Simulation summary

* AcInO3 (space group Pnma): r2SCAN V/N 14.7 Å³ per atom
* GaAlAsI (space group Cmcm): r2SCAN+rVV10 ΔE_f -0.40 eV per atom
* LuIrSb (space group F-43m): r2SCAN magnetic moment 0.00 μB per atom
* rock-salt ScC (space group Fm-3m): r2SCAN+rVV10 theoretical density 3.72 g/cm3, formation energy ΔE_cp relative to the most competing phases 341 meV per atom, cohesive energy 6.24 eV per atom, density of states at the Fermi level 0.67 per eV per atom [measured: density = 3.59 g/cm³]
* TlCuHfS3 (space group Cmcm): r2SCAN+rVV10 magnetic moment 0.00 μB per atom
* MoS2: monolayer MoS2 with 2 Ni and 1 Re added, and 1 Mo and 1 S removed, structure beb0ce: our DFT code (PBEsol) relative energy (starting structure = 0) 0.17 eV
* HfMo2Ga4 (space group I4/mmm): r2SCAN magnetic moment 0.00 μB per atom
* LiSi2N3(010) surface (space group Cmc21): r2SCAN surface energy per unit area 2.12 J/m^2
* PtIn (space group P63/mmc): r2SCAN theoretical density 12.66 g/cm3, formation energy ΔE_cp relative to the most competing phases -34 meV per atom, cohesive energy 4.67 eV per atom, density of states at the Fermi level 0.30 per eV per atom
* BaCN2 (space group Pnnm): r2SCAN V/N 19.4 Å³ per atom
* γ-Mg2SiO4: HSE06 calculated VBM–CBM gap 6.99 eV [measured: Mg2SiO4 (forsterite, Pnma): band gap = 7.8 eV]
* 8-nm-thick Al1Ga18In17N36 containing Ba–O pairs: VASP (PBE+U) trap energy E_T − E_V 0.5976 eV, electron capture barrier height 0.347 eV
* Na2SnTeO6 (space group P6322), element: Na, temperature: 600, vacancies: 2: PET-MAD, by classical dynamics log10 Na self-diffusivity (or upper limit) in MD simulations with a universal machine-learned force field at T = 600 K and 2% Na-site vacancy concentration -5.94 cm²/s, log σ_ion (or upper bound) for Na from uMLIP MD at T = 600 K and 2% Na-site vacancy concentration -0.94 S/cm, activation energy for Na diffusion with 2% Na vacancies from MD with a universal potential 0.14 eV
* Rb3MoO4(OH) (space group C2): r2SCAN V/N 18.9 Å³ per atom
* SrBeS2 (space group I-42d): HSE06 calculated E_g^dir 3.59 eV
* TON-type SiGeO4 with 12 CF2 bridges: PBE perturbation theory for the electronic part and Born charges, with r2SCAN-D4 force constants DC dielectric constant 4.24